Task: estimate the transition-state theory on RPBE//r2SCAN+rVV10 result for the etch step CF4(g) → CF3 (on 2 Zr) + F (on 1 Zr) (CF4 breaking its C-F bond) on pristine ZrN(100) surface (1.36 nm^2 surface supercell) (remark: not checked against measurements; its electronic state is in doubt).
Answer: log10 of the rate of passing over the activation barrier in s⁻¹ per available site, gas reactant at 1 Torr, 25 °C -11.1, log10 of the rate of passing over the activation barrier in s⁻¹ per available site, gas reactant at 1 Torr, 250 °C -4.9 and log10 of the rate of passing over the activation barrier in s⁻¹ per available site, gas reactant at 1 Torr, 600 °C -1.3

Q: What does transition-state theory on HSE06-D3(BJ)//r2SCAN+rVV10 give for the reaction SiH3CH3(g) + H* → SiH2CH3* + H2(g) (exchange with a surface group; the two bonds swap partners) at a surface Ge atom on H-terminated Ge(001)-(2×1) (periodic surface cell, 2.56 nm²) (remark: not checked against measurements)?
A: The log10 of the gas-surface reaction rate in s⁻¹ per free site at a reactant gas pressure of 1 Torr and 300 °C is -14.5, the log10 of the gas-surface reaction rate in s⁻¹ per free site at a reactant gas pressure of 1 Torr and 400 °C is -12.0, the log10 of the gas-surface reaction rate in s⁻¹ per free site at a reactant gas pressure of 1 Torr and 500 °C is -10.0, the log10 of the rate constant in s⁻¹ from the adsorbed state at 300 °C is -7.1, the log10 of the rate constant in s⁻¹ from the adsorbed state at 400 °C is -4.1 and the log10 of the rate constant in s⁻¹ from the adsorbed state at 500 °C is -1.9.

Task: estimate the transition-state theory on HSE06-D3(BJ)//r2SCAN+rVV10 result for the reaction O-SiHCl2* + O3 → O-SiCl2(OOOH)* (oxidant's insertion; following O-H* + SiHCl3 → O-SiHCl2* + HCl; the grafted Si is bonded to one O of the surface) on α-cristobalite SiO₂(101) terminated by 4.9 non-geminal single silanol groups per nm² (periodic surface cell, 1.63 nm²) (remark: not checked against measurements; one determinant describes ozone poorly).
Answer: log10 of the gas-surface reaction rate in s⁻¹ per free site at a reactant gas pressure of 1 Torr and 100 °C -2.2, log10 of the gas-surface reaction rate in s⁻¹ per free site at a reactant gas pressure of 1 Torr and 200 °C -1.3, log10 of the gas-surface reaction rate in s⁻¹ per free site at a reactant gas pressure of 1 Torr and 300 °C -0.6, log10 of the gas-surface reaction rate in s⁻¹ per free site at a reactant gas pressure of 1 Torr and 400 °C -0.2, log10 of the rate constant in s⁻¹ from the adsorbed state at 100 °C 5.8 and log10 of the rate constant in s⁻¹ from the adsorbed state at 200 °C 7.0

Q: What does transition-state theory on HSE06-D3(BJ)//r2SCAN+rVV10 give for the etch step (*NH)2(*O)Si(OH) + HCl(g) → (*NH)2(*O)SiCl + H2O(g) (HCl replacing OH) on a-Si₂N₂O with coverages of 1.7 nm⁻² for NH₂, 3.4 nm⁻² for OH and 3.4 nm⁻² for NH (central Si with r(Si–O) = 1.62, 1.66 Å and r(Si–N) = 1.70, 1.73 Å before reaction, scissile bond 1.62 Å, A_cell = 1.18 nm²) (remark: r2SCAN+rVV10 missed its lab check on barriers; its edge-sharing tetrahedra may be unusually reactive; one patch of a glass that a learned potential made; one site of one small amorphous model; the surface is metastable, as it has a lower form)?
A: The log₁₀[r(1 Torr, 250 °C)/s⁻¹] for reaction from the gas phase (r per free site) is -6.8 and the log₁₀[r(1 Torr, 600 °C)/s⁻¹] for reaction from the gas phase (r per free site) is -2.9.